First-principles data

amorphous InGaZnO_x (In/Ga/Zn molar ratio 1/2/1), O atom (bonded to 1 In and 2 Ga; 3.08 Å from the defect) at an O vacancy holding one H (charge -1; as H on metal; the missing O was bonded to 1 In, 1 Ga and 1 Zn; nearest metals Ga at 1.6 Å, Zn at 1.7 Å, In at 2.5 Å, Zn at 3.2 Å and Ga at 3.2 Å) / r²SCAN (remark: such values missed their lab check; a learned potential made the glass; metals trap two of the electrons, and in HSE06 such forms are almost never as stable as charge +1) / oxygen-17 quadrupolar coupling C_Q: 5.87 MHz / asymmetry parameter of the nuclear quadrupole interaction: 0.50
amorphous In-Ga oxide (In:Ga = 1:1), O atom (bonded to 2 In and 1 Ga at 1.83 to 2.22 Å), defect-free, quenched sample 5 / r2SCAN with semicore states (remark: such values missed their lab check; a learned potential made the glass) / oxygen-17 quadrupolar coupling C_Q: 5.39 MHz
amorphous InGaO_x (In/Ga = 3/1), O atom (bonded to 3 In and 1 Ga at 2.10 to 2.21 Å) (the lower in coupling of 2 such), defect-free, quenched sample 8 / r2SCAN with semicore states (remark: such values missed their lab check; a learned potential made the glass) / oxygen-17 quadrupolar coupling C_Q: -1.70 MHz
amorphous InGaZnO_x (In/Ga/Zn molar ratio 2/1/2), O atom (bonded to 3 In and 1 Zn; 2.49 Å from the defect) at an O vacancy (charge +2; the missing O was bonded to 3 In; nearest metals In at 2.3 Å, In at 2.4 Å, In at 2.5 Å, Zn at 3.2 Å and In at 3.4 Å) / LAK on r2SCAN geometries (remark: such values missed their lab check; a learned potential made the glass; includes a lasting rearrangement of the glass) / oxygen-17 quadrupolar coupling C_Q: 2.16 MHz
amorphous GaZnO_x (Ga/Zn = 5/1), O atom (bonded to 3 Ga at 1.83 to 1.88 Å), defect-free, quenched sample 5 / r2SCAN with semicore states (remark: such values missed their lab check; a learned potential made the glass) / oxygen-17 quadrupolar coupling C_Q: 5.93 MHz
amorphous In-Zn oxide (In:Zn = 2:1), O atom (bonded to 2 In and 2 Zn; 2.89 Å from the defect) at an O vacancy holding one H (charge -1; as H on metal; the missing O was bonded to 2 In and 1 Zn; nearest metals In at 1.4 Å, In at 2.0 Å, Zn at 3.1 Å, Zn at 3.2 Å and In at 3.7 Å) / HSE06 on r2SCAN geometries (remark: such values missed their lab check; a learned potential made the glass; metals trap two of the electrons, and in HSE06 such forms are almost never as stable as charge +1; includes a lasting rearrangement of the glass) / oxygen-17 quadrupolar coupling C_Q: 2.48 MHz
amorphous InZnO_x (In/Zn = 1/2), O atom (bonded to 2 In and 2 Zn; 2.93 Å from the defect) at an O vacancy (charge +2; the missing O was bonded to 2 In and 2 Zn; nearest metals Zn at 2.2 Å, In at 2.5 Å, In at 2.6 Å, Zn at 2.7 Å and Zn at 3.1 Å) / LAK on r2SCAN geometries (remark: such values missed their lab check; a learned potential made the glass) / oxygen-17 quadrupolar coupling C_Q: 1.75 MHz
amorphous GaZnO_x (Ga/Zn = 1/1), O atom (bonded to 1 Ga and 2 Zn; 2.68 Å from the defect) at interstitial H (charge -1; as H on metal; nearest metals Zn at 1.6 Å, Zn at 1.8 Å, Ga at 2.8 Å, Zn at 2.9 Å and Zn at 2.9 Å) / LAK on r2SCAN geometries (remark: such values missed their lab check; a learned potential made the glass; usually not the lowest form at this charge) / oxygen-17 quadrupolar coupling C_Q: 3.07 MHz
amorphous InGaO_x (In/Ga = 1/5), O atom (bonded to 3 Ga; 2.93 Å from the defect) at interstitial H (charge -1; as H on metal; nearest metals In at 1.7 Å, Ga at 2.3 Å, Ga at 2.7 Å, Ga at 2.9 Å and Ga at 3.0 Å) / r²SCAN (remark: such values missed their lab check; a learned potential made the glass; usually not the lowest form at this charge; includes a lasting rearrangement of the glass) / oxygen-17 quadrupolar coupling C_Q: 5.92 MHz / asymmetry parameter of the nuclear quadrupole interaction: 0.63
amorphous InGaZnO_x (In/Ga/Zn molar ratio 3/1/1), O atom (bonded to 1 In and 2 Ga; to 2 In and 2 Ga without the defect; 3.05 Å from the defect) at an O vacancy holding one H (charge +1; as H on metal; the missing O was bonded to 2 In and 1 Ga; nearest metals Ga at 1.8 Å, In at 2.1 Å, In at 2.6 Å, In at 3.2 Å and In at 3.7 Å) / r²SCAN (remark: such values missed their lab check; a learned potential made the glass) / oxygen-17 quadrupolar coupling C_Q: 4.98 MHz / asymmetry parameter of the nuclear quadrupole interaction: 0.37
amorphous In-Ga oxide (In:Ga = 1:2), O atom (bonded to 1 In and 2 Ga; 2.38 Å from the defect) at interstitial H (charge -1; as H on metal; nearest metals In at 1.8 Å, Ga at 2.3 Å, Ga at 2.5 Å, In at 3.0 Å and In at 3.1 Å) / r²SCAN (remark: such values missed their lab check; a learned potential made the glass; usually not the lowest form at this charge) / oxygen-17 quadrupolar coupling C_Q: 5.20 MHz / asymmetry parameter of the nuclear quadrupole interaction: 0.39
amorphous InGaO_x (In/Ga = 2/1), O atom (bonded to 2 In and 1 Ga; 3.07 Å from the defect) at an O vacancy (charge +2; the missing O was bonded to 4 In; nearest metals In at 2.3 Å, In at 2.4 Å, In at 2.5 Å, In at 2.8 Å and In at 3.0 Å) / LAK on r2SCAN geometries (remark: such values missed their lab check; a learned potential made the glass) / oxygen-17 quadrupolar coupling C_Q: 5.60 MHz
amorphous InGaZnO_x (In/Ga/Zn molar ratio 3/1/2), O atom (bonded to 2 In and 2 Zn; 3.49 Å from the defect) at interstitial H (charge +1; as a hydroxyl; nearest metals Zn at 2.3 Å, Zn at 2.5 Å, Zn at 2.8 Å, Ga at 3.1 Å and Zn at 3.1 Å) / HSE06 on r2SCAN geometries (remark: such values missed their lab check; a learned potential made the glass) / oxygen-17 quadrupolar coupling C_Q: -1.89 MHz
amorphous In-Ga-Zn oxide (In:Ga:Zn = 1:4:1), O atom (bonded to 3 Ga; 2.55 Å from the defect) at interstitial H (charge -1; as H on metal; nearest metals Zn at 1.6 Å, Ga at 1.8 Å, Ga at 2.4 Å, Ga at 2.8 Å and Ga at 2.9 Å) / LAK on r2SCAN geometries (remark: such values missed their lab check; a learned potential made the glass; usually not the lowest form at this charge; includes a lasting rearrangement of the glass) / oxygen-17 quadrupolar coupling C_Q: 6.11 MHz
amorphous InGaZnO_x (In/Ga/Zn molar ratio 1/3/6), O atom (bonded to 1 Ga and 2 Zn; to 1 In, 1 Ga and 2 Zn without the defect; 3.07 Å from the defect) at an O vacancy holding one H (charge +1; as H on metal; the missing O was bonded to 1 In, 1 Ga and 2 Zn; nearest metals Zn at 1.9 Å, Zn at 2.0 Å, Ga at 2.4 Å, In at 2.4 Å and Zn at 2.9 Å) / HSE06 on r2SCAN geometries (remark: such values missed their lab check; a learned potential made the glass) / oxygen-17 quadrupolar coupling C_Q: 5.30 MHz
amorphous InZnO_x (In/Zn = 1/5), O atom (bonded to 4 Zn at 1.94 to 2.03 Å) (the lower in coupling of 2 such), defect-free, quenched sample 5 / LAK on r2SCAN geometries (remark: such values missed their lab check; a learned potential made the glass) / oxygen-17 quadrupolar coupling C_Q: -1.68 MHz